Within LDA, W2S3Se [P-3m1] (remark: doubtful: it includes the strain energy of another functional's geometry) is found to have a total energy with respect to the P3m1-ordered phase of 1.066 meV per atom. Zn2SeTe [Pmc21] (Pm order with 67% unlike pairs) was studied in r2SCAN (remark: doubtful: it includes the strain energy of another functional's geometry), where its total energy with respect to the P3m1-ordered phase equals -12.97 meV per atom. Within r2SCAN+D3(BJ), Sn<sub>2</sub>SSe<sub>3</sub> [P-3m1, no. 164] (P-3m1-type order, 12% pairs of dissimilar atoms) (remark: doubtful: it includes the strain energy of another functional's geometry) is found to have a total energy with respect to the P3m1-ordered phase of 0.145 meV per atom. Sn<sub>3</sub>S<sub>2</sub>Se<sub>4</sub> [P-3m1, no. 164] (P-3m1-type order, 17% pairs of dissimilar atoms) was studied in PET-OMat-S+D3(BJ) (machine-learned potential), where its total energy with respect to the P3m1-ordered phase equals -2.338 meV per atom. AgNaCl<sub>2</sub> [R-3m, no. 166] was studied in r2SCAN, where its total energy with respect to the P3m1-ordered phase equals 2.941 meV per atom.